Simulation summary

Ba5Ga (1 1 0) surface (P4/mmm), d_slab = 5.8 Å | rVV10 | work function Φ 2.61 eV
Hf4TiZn5 (1 0 1) surface (P4/mmm), d_slab = 6.3 Å | DFT-PBEsol | work function Φ 4.21 eV
YPtZnAl2 (1 0 0) surface (I4mm), d_slab = 8.2 Å | DFT-r2SCAN | work function Φ 4.23 eV
SrRuGa (1 0 1) surface (P4/nmm), d_slab = 7.5 Å | DFT-r2SCAN | work function Φ 3.66 eV
AuAsTe (1 0 0) surface (P-1), d_slab = 11.8 Å | DFT-HSE06 | work function Φ 4.89 eV
Zr2TiTe6 (C2/m), 2D sheet, 1L | DFT (LDA) | work function Φ 5.10 eV
Rh2Co, (0001) slab, ≈13-Å-thick layer, film plane {111} in the underlying cubic frame | DFT-HSE06 (remark: doubtful) | work function Φ 5.04 eV
VTaNbC3 (1 1 0) surface (I4mm), d_slab = 6.5 Å | vdW-DF2 | work function Φ 4.03 eV
HfZrTa2Si2 (I4mm), (100) surface, 9.5 Å film | rev-vdW-DF2 | work function Φ 4.31 eV
Pt2In3, (0001) slab, ~11 Å thick, outermost In replaced by Sn | DFT-r2SCAN | work function Φ 4.40 eV
TaNbSe8 (1 0 0) surface (P422), d_slab = 5.9 Å | DFT-PBEsol | work function Φ 4.61 eV
Au3CuIn2Sn6 (P-3m1), (10-10) surface, 7.6 Å film | DFT-PBEsol (remark: doubtful: the k-mesh, or the interpolation on it, may be too coarse) | work function Φ 4.14 eV
Bi2AsS (R-3m), (11-20) surface, 8.0 Å film | HSE12s+SOC | work function Φ 4.23 eV
Mo2AsS2 (0 1 0) surface (P2_1/m), d_slab = 7.9 Å | DFT-PBEsol | work function Φ 4.60 eV
IrNi5 (P-62m), (10-10) surface, 11.3 Å film | DFT-HSE06 (remark: doubtful) | work function Φ 3.97 eV
PdCo3SiGe3 (Cm), (010) surface, 8.9 Å film | GAM | work function Φ 4.49 eV
NiCuAl2 (11-20) surface (R3m), d_slab = 6.8 Å | SOGGA | work function Φ 4.21 eV
SrCaPtAl (R3m), (11-20) surface, 10.8 Å film | DFT-PBEsol | work function Φ 3.12 eV
HfNAt, C substituting for N in a sheet, 1 in 8 | r2SCAN+D3(BJ) (remark: doubtful) | work function Φ 5.27 eV
Co2AgAl4 (11-20) surface (R3m), d_slab = 5.6 Å | WC | work function Φ 4.04 eV
SrAu6Si (10-10) surface (R-3m), d_slab = 9.7 Å | DFT-PBEsol | work function Φ 4.32 eV
WMoCr (1 0 0) surface (P4/nmm), d_slab = 6.1 Å | mBEEF | work function Φ 3.86 eV
NiCu2Sn4 (R-3m), (10-11) surface, 10.8 Å film | DFT (LDA) | work function Φ 4.36 eV
Zr2RuZn (P4/mmm), (110) surface, 6.9 Å film | DFT-r2SCAN | work function Φ 4.04 eV